First-principles data

Task: estimate the r²SCAN result for a LiRhSn(10-10) slab (P6₃/mmc, hexagonal).
Answer: specific surface energy 0.76 J m-2

Task: estimate the r2SCAN+rVV10 result for Si2CO2 (C2).
Answer: computed electronic band gap 2.48 eV

Task: estimate the r²SCAN result for Hf₂TaMoMn₅ (R-3m, rhombohedral).
Answer: shear modulus 80 GPa and tensile modulus 196 GPa

Q: What does r²SCAN give for Ba₂PtSiO₆ (C2/c, monoclinic)?
A: The density is 6.14 g cm⁻³, the signed distance to the hull of all other phases (positive above) is 159 meV atom⁻¹ and the E_coh is 5.48 eV/atom.

Q: What does r²SCAN give for Ca2RuO5 (P21/c)?
A: The density is 4.49 g cm⁻³, the signed distance to the hull of all other phases (positive above) is 50 meV atom⁻¹ and the E_coh is 5.25 eV/atom.

Task: estimate the r²SCAN result for Ni₂Pd₁₆B₃ (C2/m, monoclinic) (remark: the magnetic order is undecided).
Answer: magnetic moment per atom 0.00 μ_B/atom

Task: estimate the r2SCAN+U result for rubidium ferrite (RbFeO₂) (P2₁/c, monoclinic).
Answer: shear modulus 25 GPa and tensile modulus 65 GPa

Q: What does r²SCAN give for CaTe (P63/mmc)?
A: The formation energy is -1.91 eV/atom.
As measured, CaTe (B1, Fm-3m) has a formation enthalpy of -263.6 kJ/mol (298.15 K).

Task: estimate the r²SCAN result for SnGe₂ (Cmc2₁, orthorhombic).
Answer: magnetic moment per atom 0.00 μ_B/atom

Q: What does r²SCAN give for LaCr₃ (P4/nmm, tetragonal)?
A: The highest magnetic moment on any atom is 3.16 μ_B, the spontaneous magnetization is 0.00 T and the modulus of the electron spin polarization P(EF) is 0.00 %.

Q: What does r2SCAN+rVV10 give for Y2ZrGeSe6 (P21/m) (no spin)?
A: The formation energy is -1.55 eV/atom.

Task: estimate the HSE06+TS (on r2SCAN+rVV10's structures) result for Ge₃TaSb₂₃Se₄₃ (R3, rhombohedral) (scheme: MBD-FI, parts: layers).
Answer: HSE06 exfoliation energy E_exf with TS dispersion correction 2.5 meV/Å²

Task: estimate the HSE06 fit to orders result for GaMoO₃ (R-3, rhombohedral) (transition: Néel).
Answer: molecular-field Néel point (HSE06 fit to ordered spin states) 2321 K, Curie–Weiss temperature ΘCW from a spin-model fit to HSE06 energies of magnetic orders -2436 K, width of the magnon spectrum from mapping HSE06 energies of magnetic orders onto a spin model 396 meV and spin-wave velocity vsw from exchange constants fitted to magnetic orders in HSE06 125.5 km s⁻¹

Q: What does r²SCAN give for Gd2RuO5 (C2/m)?
A: The V/N is 13.7 Å3/atom.

Task: estimate the r²SCAN result for a ZrNbSi(112) slab (Pnma, orthorhombic).
Answer: E_vac − EF 3.94 eV

Task: estimate the r²SCAN result for the (331) surface of NpN2 (Fm-3m).
Answer: E_vac − EF 4.50 eV

Q: What does r²SCAN give for C1b MnPtSb?
A: The shear modulus is 36 GPa and the tensile modulus is 98 GPa.

Task: estimate the r2SCAN+U result for NiGeWO6 (P321).
Answer: V/N 9.9 Å3/atom

Q: What does r2SCAN+rVV10 give for manganese monosulfide (MnS) (R-3m, rhombohedral)?
A: The formation energy is -1.02 eV/atom.
Experiment gives MnS (alabandite, Fm-3m) a formation enthalpy of -49 kcal/mol (298 K).

Task: estimate the r²SCAN result for C15 TiCo2 (Fd-3m).
Answer: computed electronic band gap 0.00 eV

Q: What does r²SCAN give for LiCu₂NbS₄ (I-4, tetragonal)?
A: The formation energy is -0.90 eV/atom.

Task: estimate the r2SCAN+U result for iron(III) arsenate (FeAsO₄) (I4₁md, tetragonal).
Answer: density 5.47 g cm⁻³ and signed distance to the hull of all other phases (positive above) 61 meV atom⁻¹
Experimentally, FeAsO4 (monoclinic, P21/c) has a density of 4.32 g/cm³ (single crystal, specific gravity).

Q: What does r2SCAN+U give for Cu₂ScO₄ (C2/c, monoclinic)?
A: The bulk modulus K is 185 GPa.

Task: estimate the derived from the RPA on the spins' coupling (on r2SCAN+U's orbitals) result for Ga3MoO6 (Cm).
Answer: EFM − E_AFM for the lowest antiparallel configuration (RPA) 155 meV per magnetic atom

Task: estimate the r²SCAN result for MoMn₃C (P4/mmm, tetragonal).
Answer: magnetic moment per atom 0.61 μ_B/atom

Q: What does r²SCAN give for Zn₃Mo₂N₄ (R-3m, rhombohedral)?
A: The density is 7.23 g cm⁻³, the signed distance to the hull of all other phases (positive above) is 98 meV atom⁻¹, the E_coh is 4.16 eV/atom and the DOS at the Fermi level is 0.14 per eV per atom.

Task: estimate the r2SCAN+U result for Na₁₁Cu₇O₁₂ (Cm, monoclinic).
Answer: formation energy -1.22 eV/atom

Task: estimate the r2SCAN+rVV10 result for Y₂Mn₃P₄ (P2₁/m, monoclinic).
Answer: V/N 20.2 Å3/atom

Q: What does r2SCAN+U give for a LiCr₂Re₂F₁₅(0001) slab (P6₃22, hexagonal)?
A: The specific surface energy is 0.37 J m-2.

Task: estimate the r2SCAN+U result for the (0001) surface of K2Cu3Ni2F15 (R-3m) (remark: may be polar).
Answer: specific surface energy 0.68 J m-2

Q: What does r2SCAN+rVV10 give for an InGaS₃(11-22) slab (P6₁, hexagonal) (remark: perhaps lowered by a distortion)?
A: The specific surface energy is 0.61 J m-2.

Task: estimate the DD-RSH-CAM with spin-orbit coupling result for Ag2SeO3 (P21/c).
Answer: computed DD-RSH-CAM minimum direct gap minus fundamental gap 0.12 eV